First-principles data

| Crystal | Symmetry | Case | Functional | Result |
|---|---|---|---|---|
| ZrAgZnSn | Pmmm | neutral Zr-on-Zn antisite, 32-atom cell | HSE06 | mean density of states in a window of roughly ±0.4 eV centred on E<sub>F</sub> 0.311 states/eV per atom |
| Ti<sub>2</sub>NiP (001) | P2<sub>1</sub>/m | 12.9 Å film | r2SCAN | mean NN distance 2.351 Å; extent of the slab's atomic coordinates along the surface normal 11.36 Å; shortest interatomic contact 2.211 Å |